First-principles data

| compound | system | theory | remark | result |
|---|---|---|---|---|
| amorphous Ga-Zn oxide (Ga:Zn = 5:1) | O atom (bonded to 2 Ga and 1 Zn; 2.87 Å from the defect) at interstitial H (charge -1; as a hydroxyl; nearest metals Zn at 2.5 Å, Ga at 2.5 Å, Zn at 2.6 Å, Ga at 2.8 Å and Ga at 3.0 Å) | r²SCAN | such values missed their lab check; a learned potential made the glass; metals trap two of the electrons | quadrupole coupling C_Q of ¹⁷O 5.57 MHz; field-gradient asymmetry η 0.67 |
| amorphous mixed oxide of indium, gallium and zinc in the atomic proportions 2:3:1 | O atom (bonded to 2 In and 1 Ga at 1.82 to 2.21 Å), defect-free, quenched sample 6 | r²SCAN with semicore states | such values missed their lab check; a learned potential made the glass | quadrupole coupling C_Q of ¹⁷O 5.31 MHz |
| amorphous In-Ga oxide (In:Ga = 3:1) | O atom (bonded to 2 In and 1 Ga; 3.16 Å from the defect) at an O vacancy holding two H (charge +2; as one H on metal and a hydroxyl; the missing O was bonded to 2 In and 2 Ga; nearest metals Ga at 1.8 Å, In at 2.4 Å, Ga at 2.4 Å, In at 2.4 Å and Ga at 3.4 Å) | HSE06 on r²SCAN geometries | such values missed their lab check; a learned potential made the glass | quadrupole coupling C_Q of ¹⁷O 6.87 MHz |
| amorphous gallium-zinc oxide (1:2 Ga:Zn) | O atom (bonded to 1 Ga and 2 Zn at 1.83 to 1.95 Å), defect-free, quenched sample 5 | r²SCAN with semicore states | such values missed their lab check; a learned potential made the glass | quadrupole coupling C_Q of ¹⁷O 4.39 MHz |
| amorphous indium-gallium oxide (2:1 In:Ga) | O atom (bonded to 2 In and 2 Ga; to 2 In and 1 Ga without the defect; 3.62 Å from the defect) at interstitial H (charge +1; as a hydroxyl; nearest metals Ga at 2.4 Å, In at 2.6 Å, Ga at 2.9 Å, In at 2.9 Å and In at 3.1 Å) | HSE06 on r²SCAN geometries | such values missed their lab check; a learned potential made the glass | quadrupole coupling C_Q of ¹⁷O -3.75 MHz |
| amorphous In-Ga-Zn oxide (In:Ga:Zn = 5:1:6) | O atom (bonded to 2 In and 3 Zn; to 1 In and 3 Zn without the defect; 3.85 Å from the defect) at interstitial H (charge +1; as a hydroxyl; nearest metals Zn at 2.5 Å, Zn at 2.5 Å, Zn at 2.5 Å, Zn at 2.6 Å and Zn at 2.8 Å) | LAK on r²SCAN geometries | such values missed their lab check; a learned potential made the glass; includes a lasting rearrangement of the glass | quadrupole coupling C_Q of ¹⁷O -2.06 MHz |
| amorphous indium-gallium oxide (1:1 In:Ga) | O atom (bonded to 1 In and 2 Ga; 2.80 Å from the defect) at an O vacancy with one H 4.3 Å away (charge -1; as H on metal; the missing O was bonded to 1 In and 2 Ga; the metals nearest to the vacant site are Ga at 1.6 Å, Ga at 1.7 Å, In at 1.8 Å, Ga at 2.7 Å and Ga at 4.2 Å) | LAK on r²SCAN geometries | such values missed their lab check; a learned potential made the glass; metals trap two of the electrons, and in HSE06 such forms are almost never as stable as charge +1 | quadrupole coupling C_Q of ¹⁷O 4.57 MHz |
| amorphous indium-zinc oxide (1:5 In:Zn) | O atom (bonded to 4 Zn at 1.93 to 2.09 Å), defect-free, quenched sample 5 | r²SCAN with semicore states | such values missed their lab check; a learned potential made the glass | quadrupole coupling C_Q of ¹⁷O -2.51 MHz |
| amorphous gallium-zinc oxide (2:1 Ga:Zn) | O atom (neighbours Ga at 1.83 Å (which has 4 O), Ga at 1.85 Å (5 O), Ga at 1.98 Å (4 O); 2.53 Å from the defect) at interstitial H (charge -1; as H on metal; nearest metals Ga at 1.6 Å, Ga at 2.5 Å, Zn at 2.6 Å, Ga at 2.9 Å and Ga at 3.1 Å) | LAK on r²SCAN geometries | such values missed their lab check; a learned potential made the glass; usually not the lowest form at this charge | quadrupole coupling C_Q of ¹⁷O 5.73 MHz; field-gradient asymmetry η 0.55 |
| amorphous In2O3 | O atom (bonded to 3 In; 3.60 Å from the defect) at interstitial H (charge +1; as a hydroxyl; nearest metals In at 2.4 Å, In at 2.7 Å, In at 2.8 Å, In at 2.9 Å and In at 3.7 Å) | HSE06 on r²SCAN geometries | such values missed their lab check; a learned potential made the glass | quadrupole coupling C_Q of ¹⁷O 6.66 MHz |
| amorphous mixed oxide of indium, gallium and zinc in the atomic proportions 4:1:1 | O atom (bonded to 2 In and 1 Ga at 1.84 to 2.09 Å), defect-free, quenched sample 7 | r²SCAN with semicore states | such values missed their lab check; a learned potential made the glass | quadrupole coupling C_Q of ¹⁷O 5.60 MHz |
| amorphous mixed oxide of indium, gallium and zinc in the atomic proportions 3:2:1 | O atom (bonded to 1 In and 2 Ga; 3.03 Å from the defect) at an O vacancy (charge +2; the missing O was bonded to 1 In and 2 Ga; nearest metals In at 1.9 Å, Ga at 2.2 Å, Ga at 2.7 Å, Ga at 3.4 Å and Ga at 3.5 Å) | r²SCAN | such values missed their lab check; a learned potential made the glass; includes a lasting rearrangement of the glass | quadrupole coupling C_Q of ¹⁷O 3.99 MHz; field-gradient asymmetry η 0.29 |
| a-InGaZnO4 (cooling rate 3 K/ps) | O atom (bonded to 3 In and 1 Zn; 2.84 Å from the defect) at an O vacancy (charge +2; the missing O was bonded to 2 In and 2 Zn; nearest metals Zn at 2.1 Å, In at 2.2 Å, In at 2.3 Å, Zn at 2.5 Å and Ga at 2.7 Å) | LAK on r²SCAN geometries | such values missed their lab check; a learned potential made the glass; includes a lasting rearrangement of the glass | quadrupole coupling C_Q of ¹⁷O 1.40 MHz |
| amorphous mixed oxide of indium, gallium and zinc in the atomic proportions 2:1:3 | O atom (bonded to 2 In and 2 Zn; 2.77 Å from the defect) at an O vacancy (charge +2; the missing O was bonded to 2 In and 1 Zn; nearest metals Zn at 2.1 Å, In at 2.4 Å, In at 2.8 Å, Zn at 3.1 Å and Zn at 3.1 Å) | LAK on r²SCAN geometries | such values missed their lab check; a learned potential made the glass; includes a lasting rearrangement of the glass | quadrupole coupling C_Q of ¹⁷O -1.98 MHz |
| amorphous mixed oxide of indium, gallium and zinc in the atomic proportions 1:3:2 | O atom (bonded to 3 In and 1 Zn; 3.64 Å from the defect) at interstitial H (charge -1; as a hydroxyl; nearest metals Ga at 2.5 Å, Zn at 2.5 Å, Zn at 2.6 Å, Ga at 2.7 Å and In at 2.9 Å) | HSE06 on r²SCAN geometries | such values missed their lab check; a learned potential made the glass; metals trap two of the electrons, and in HSE06 such forms are almost never as stable as charge +1; includes a lasting rearrangement of the glass | quadrupole coupling C_Q of ¹⁷O -1.74 MHz |
| amorphous gallium-zinc oxide (1:5 Ga:Zn) | O atom (bonded to 4 Zn; 3.05 Å from the defect) at an O vacancy holding one H (charge +1; as H on metal; the missing O was bonded to 1 Ga and 3 Zn; nearest metals Zn at 1.9 Å, Ga at 2.0 Å, Zn at 2.0 Å, Zn at 2.4 Å and Zn at 3.1 Å) | r²SCAN | such values missed their lab check; a learned potential made the glass | quadrupole coupling C_Q of ¹⁷O -1.80 MHz; field-gradient asymmetry η 0.54 |
| amorphous indium-zinc oxide (5:1 In:Zn) | O atom (bonded to 2 In and 2 Zn; 2.89 Å from the defect) at an O vacancy holding one H (charge +1; as H on metal; the missing O was bonded to 3 In; nearest metals In at 2.0 Å, In at 2.3 Å, In at 2.3 Å, Zn at 3.0 Å and In at 3.4 Å) | HSE06 on r²SCAN geometries | such values missed their lab check; a learned potential made the glass | quadrupole coupling C_Q of ¹⁷O -2.04 MHz |
| amorphous indium-zinc oxide (1:3 In:Zn) | O atom (bonded to 4 Zn; 2.98 Å from the defect) at an O vacancy holding one H (charge +1; as H on metal; the missing O was bonded to 2 In and 2 Zn; nearest metals Zn at 1.9 Å, Zn at 2.2 Å, In at 2.4 Å, In at 2.4 Å and Zn at 3.1 Å) | LAK on r²SCAN geometries | such values missed their lab check; a learned potential made the glass | quadrupole coupling C_Q of ¹⁷O 1.68 MHz |
| amorphous mixed oxide of indium, gallium and zinc in the atomic proportions 1:2:1 | O atom (bonded to 2 Ga and 1 Zn at 1.88 to 1.95 Å), defect-free, quenched sample 7 | r²SCAN with semicore states | such values missed their lab check; a learned potential made the glass | quadrupole coupling C_Q of ¹⁷O 5.58 MHz |
| amorphous mixed oxide of indium, gallium and zinc in the atomic proportions 1:3:6 | O atom (bonded to 2 Ga and 2 Zn; 2.59 Å from the defect) at an O vacancy with one H 4.0 Å away (charge -1; as H on metal; the missing O was bonded to 2 Ga and 2 Zn; the metals nearest to the vacant site are Ga at 1.3 Å, Zn at 1.8 Å, Zn at 2.0 Å, Zn at 3.1 Å and Ga at 3.6 Å) | LAK on r²SCAN geometries | such values missed their lab check; a learned potential made the glass; metals trap two of the electrons, and in HSE06 such forms are almost never as stable as charge +1; includes a lasting rearrangement of the glass | quadrupole coupling C_Q of ¹⁷O 3.99 MHz |
| amorphous indium-zinc oxide (1:2 In:Zn) | O atom (bonded to 4 Zn; 3.44 Å from the defect) at an O vacancy (charge +2; the missing O was bonded to 1 In and 3 Zn; nearest metals Zn at 2.1 Å, Zn at 2.3 Å, In at 2.6 Å, Zn at 2.9 Å and Zn at 2.9 Å) | r²SCAN | such values missed their lab check; a learned potential made the glass | quadrupole coupling C_Q of ¹⁷O -1.89 MHz; field-gradient asymmetry η 0.60 |
| amorphous In-Ga-Zn oxide (In:Ga:Zn = 2:1:2) | O atom (neighbours Ga at 1.93 Å (which has 4 O), Ga at 1.95 Å (3 O), Zn at 2.01 Å (4 O), In at 2.55 Å (6 O); 3.16 Å from the defect) at interstitial H (charge -1; as H on metal; nearest metals Ga at 1.6 Å, Ga at 1.9 Å, Zn at 3.1 Å, In at 3.1 Å and Ga at 3.4 Å) | LAK on r²SCAN geometries | such values missed their lab check; a learned potential made the glass; usually not the lowest form at this charge; includes a lasting rearrangement of the glass | quadrupole coupling C_Q of ¹⁷O 4.57 MHz; field-gradient asymmetry η 0.14 |
| amorphous In-Ga-Zn oxide (In:Ga:Zn = 1:4:1) | O atom (bonded to 2 Ga and 1 Zn; 2.37 Å from the defect) at interstitial H (charge -1; as a hydroxyl; nearest metals Ga at 2.4 Å, Ga at 2.6 Å, Zn at 2.7 Å, Ga at 2.8 Å and In at 3.0 Å) | HSE06 on r²SCAN geometries | such values missed their lab check; a learned potential made the glass; it may ionize in a larger cell; metals trap two of the electrons, and in HSE06 such forms are almost never as stable as charge +1 | quadrupole coupling C_Q of ¹⁷O 4.74 MHz |
| amorphous indium-gallium oxide (1:5 In:Ga) | O atom (bonded to 1 In and 2 Ga; 2.98 Å from the defect) at an O vacancy holding two H (charge +2; as one H on metal and a hydroxyl; the missing O was bonded to 3 Ga; nearest metals Ga at 1.8 Å, Ga at 2.1 Å, Ga at 2.1 Å, Ga at 3.1 Å and Ga at 3.6 Å) | r²SCAN | such values missed their lab check; a learned potential made the glass | quadrupole coupling C_Q of ¹⁷O 6.56 MHz; field-gradient asymmetry η 0.26 |
| amorphous mixed oxide of indium, gallium and zinc in the atomic proportions 1:1:4 | O atom (bonded to 1 Ga and 2 Zn at 1.83 to 1.96 Å) (the higher in coupling of 2 such), defect-free, quenched sample 5 | LAK on r²SCAN geometries | such values missed their lab check; a learned potential made the glass | quadrupole coupling C_Q of ¹⁷O 4.75 MHz |
| glassy Ga2O3 | O atom (bonded to 3 Ga; 3.15 Å from the defect) at interstitial H (charge -1; as a hydroxyl; nearest metals Ga at 2.4 Å, Ga at 2.4 Å, Ga at 2.9 Å, Ga at 3.3 Å and Ga at 3.4 Å) | HSE06 on r²SCAN geometries | such values missed their lab check; a learned potential made the glass; metals trap two of the electrons; includes a lasting rearrangement of the glass | quadrupole coupling C_Q of ¹⁷O 5.92 MHz |
| amorphous indium-gallium oxide (1:2 In:Ga) | O atom (bonded to 1 In and 2 Ga; 3.57 Å from the defect) at interstitial H (charge +1; as a hydroxyl; nearest metals Ga at 2.4 Å, Ga at 2.5 Å, In at 2.5 Å, Ga at 2.6 Å and In at 2.8 Å) | LAK on r²SCAN geometries | such values missed their lab check; a learned potential made the glass | quadrupole coupling C_Q of ¹⁷O 5.21 MHz |
| amorphous In-Zn oxide (In:Zn = 2:1) | O atom (bonded to 2 In and 2 Zn; 3.03 Å from the defect) at interstitial H (charge -1; as a hydroxyl; nearest metals Zn at 2.4 Å, Zn at 2.7 Å, Zn at 2.7 Å, In at 2.8 Å and In at 2.9 Å) | HSE06 on r²SCAN geometries | such values missed their lab check; a learned potential made the glass; it may ionize in a larger cell; metals trap two of the electrons, and in HSE06 such forms are almost never as stable as charge +1; includes a lasting rearrangement of the glass | quadrupole coupling C_Q of ¹⁷O -3.29 MHz |
| amorphous mixed oxide of indium, gallium and zinc in the atomic proportions 3:1:2 | O atom (bonded to 3 In and 1 Zn; 2.76 Å from the defect) at an O vacancy holding one H (charge -1; as H on metal; the missing O was bonded to 1 In, 1 Ga and 2 Zn; nearest metals Ga at 2.0 Å, Zn at 2.1 Å, Zn at 2.1 Å, In at 2.5 Å and Ga at 3.3 Å) | LAK on r²SCAN geometries | such values missed their lab check; a learned potential made the glass; it may ionize in a larger cell; metals trap two of the electrons, and in HSE06 such forms are almost never as stable as charge +1 | quadrupole coupling C_Q of ¹⁷O -2.15 MHz |
| amorphous indium-zinc oxide (1:1 In:Zn) | O atom (bonded to 1 In and 3 Zn; 3.59 Å from the defect) at an O vacancy (charge +2; the missing O was bonded to 1 In and 2 Zn; nearest metals Zn at 2.0 Å, Zn at 2.1 Å, In at 2.2 Å, Zn at 3.4 Å and Zn at 3.6 Å) | HSE06 on r²SCAN geometries | such values missed their lab check; a learned potential made the glass | quadrupole coupling C_Q of ¹⁷O 3.43 MHz |